Calculated properties

Crystal & Space group & System & Theory & Remark & Result \\
\hline
P substituted for Si at the coincidence interface of tetragonal MoSi$_{2}$(110) and the O-terminated α-quartz SiO$_{2}$(0001) surface & - & substituting on the most open Si site, one solute atom per 1.59 nm², matched at 9:7 surface cells, rotated by 19°, SiO2 strained by 4.4% and 4% & DFT-r2SCAN & not checked against measurements; an idealized interface, with no sites tried inside the SiO2; the partner has distorted & solute segregation energy, referenced to a substitutional site in bulk MoSi$_{2}$ (negative values favour segregation) -0.63 eV \\
aqueous cleavage of the Ga-O bond of Ga(OH)2(H2O)-OIn(OH)2(H2O) (a cluster model of an oxide of In, Ga, Zn or Sn, such as IGZO or ITO) by F⁻ & - & 3 further explicit waters, etchant at 1 mol/L, a path on which the metal first binds the new group & ωB97M-V/SMD//B3LYP-D4 & this method missed its lab check; the metal has fewer neighbors than in many solids, so may react far more easily than its film; the metal may hold too few waters; ωB97M-V's barriers on metals are below measured ones; forms with a further bridge, which can be much lower, were left out & gas-phase electronic contribution to the activation free energy at 25 °C -10.4 kJ mol⁻¹; continuum solvation contribution to the Gibbs energy of activation at 25 °C 40.1 kJ mol⁻¹; ΔZPE‡ at 25 °C -4.1 kJ mol⁻¹; thermal enthalpy contribution to ΔG‡ at 25 °C 0.5 kJ mol⁻¹; entropic barrier −TΔS‡ at 25 °C -0.1 kJ mol⁻¹ \\
adsorbed MoCl$_{5}$ on clean GaAs(110) & - & coverage 0.74 per nm², intact & r2SCAN+rVV10 & partly dissociated, with a bond stretched by over 18% & min. d(Mo–As), adsorbate Mo to surface As 2.54 Å; min. d(Cl–Ga), adsorbate Cl to surface Ga 2.33 Å; largest Δd(Mo-Cl) on adsorption 0.495 Å \\
transition state of the gas-phase abstraction Pt(CH3)2(cod) + Br → Pt(CH2)(CH3)(cod) + HBr & - & doublet path; cod: 1,5-cyclooctadiene & ωB97X-D3(BJ) & - & absolute value of the imaginary frequency 40 cm⁻¹; sum of Hirshfeld charges on the atoms of the first reactant 0.15 e; net unpaired spin population on the atoms from the first reactant 0.97 \\
elementary step CH$_{3}$CH$_{2}$I* → C$_{2}$H$_{5}$* + I* on C$_{6}$H$_{6}$-covered Mo(110) with 1.7 preadsorbed C$_{6}$H$_{6}$ per nm² & - & 1.75 nm² cell & rev-vdW-DF2 & this method missed its lab check on clean surfaces' barriers; further bonds break past the saddle & E$_{TS}$ − E$_{IS}$, with the adsorbed reactant as initial state 0.00 eV; transition-state energy relative to the separately adsorbed products 2.05 eV \\
hydroxylated α-quartz SiO$_{2}$(0001) (9.7 geminal OH/nm²) & - & In atom (in C2H6In; bonded to 2 C, and to 2 O of the surface) of the adsorbed product of the step O-H* + InMe3 → O-InMe2* + CH4, coverage 0.70 per nm² & HSE06 ΔSCF on r2SCAN+rVV10 geometries & not checked against measurements; the product may have lower forms & In 3d5/2 binding energy shift relative to In bonded to 3 C in gas-phase trimethylindium 0.05 eV \\
a-In–Ga–Zn–O with cation ratio In:Ga:Zn = 3:2:1 & - & O atom (bonded to 1 In and 2 Ga; to 2 In and 2 Ga without the defect; 2.50 Å from the defect) at interstitial H (charge -1; as a hydroxyl; nearest metals In at 2.6 Å, Ga at 2.6 Å, In at 2.6 Å, In at 2.6 Å and Ga at 2.9 Å) & HSE06 on r2SCAN geometries & such values missed their lab check; a learned potential made the glass; it may ionize in a larger cell; metals trap two of the electrons, and in HSE06 such forms are almost never as stable as charge +1 & C_Q(¹⁷O) 5.37 MHz \\
Si(100)-(2×1), with one F on each dimer atom & - & etch step (*Si)SiF3 + Br(g) → *Si• + SiBrF3(g) (Br• breaking the last Si-Si back bond; once the site has reacted with 2 F2), 1.18 nm² cell & HSE06-D3(BJ)//r2SCAN+rVV10 with a CCSD(T) cluster correction & this method missed its lab check on barriers; a barrierless path may exist; its electronic state is in doubt; semilocal DFT tends to lower or remove radicals' barriers & energy barrier from the adsorbed state 0.69 eV \\
reaction of H$_{3}$PO$_{4}$ with SnF$_{3}$–OSn(OH)$_{3}$ (model compound for SnO$_{2}$) that cleaves the Sn–O linkage in aqueous solution & - & 3 further explicit waters, etchant at 1 mol/L, a path on which the metal first binds the new group & ωB97M-V/SMD//B3LYP-D4 & this method missed its lab check; the change with temperature is unreliable; rough, as its top isn't a saddle; the metal has fewer neighbors than in many solids, so may react far more easily than its film; the metal may hold too few waters; ωB97M-V's barriers on metals are below measured ones; forms with a further bridge, which can be much lower, were left out & activation free energy at 80 °C (largest rise from the reactants or any earlier minimum) 73.4 kJ mol⁻¹; log10 of the Eyring rate constant per bond (s⁻¹) at 80 °C and 1 M etchant 2.0; activation free energy at 160 °C (largest rise from the reactants or any earlier minimum) 75.1 kJ mol⁻¹; log10 of the Eyring rate constant per bond (s⁻¹) at 160 °C and 1 M etchant 3.9 \\
HZO & Pc & C$_{O}$-Sr$_{Hf}$ complex, an ordered alloy, in its lowest form at each charge & DFT-HSE06 & its two charges lie on unlike sites or axes; not checked against measurements & ε(2−/−) − E$_{v}$ 3.51 eV; dε(-1/-2)/dP, referenced to the VBM 7 meV/GPa; pressure coefficient of the (-1/-2) transition level relative to the conduction band, as depth below the CBM 4 meV/GPa \\
F on Se's site in free-standing monolayer WSe2 (2H) under 2% biaxial compression & - & - & rev-vdW-DF2 & not checked against measurements & E$_{form}$ (neutral, F$_{2}$(g) and Se(s) reservoirs) -0.60 eV \\
interstitial Sn in amorphous Si$_{4}$O$_{5}$N$_{2}$ & - & charge 0, mean over cells & r2SCAN+rVV10 on r2SCAN geometries & not checked against measurements; a learned potential made the glass; a lower path may be missing & migration barrier over 10 Å from the lowest-energy site 3.49 eV \\